formula; symmetry; system; functional; defect formation enthalpy ΔHf [eV]
Al3 As4 Ga2 Sb1; Imm2, no. 44; neutral vacancy on the Al sublattice (site 1 of 3), 30-atom host supercell, chemical potentials taken from the elemental phases; DFT-r2SCAN; 4.3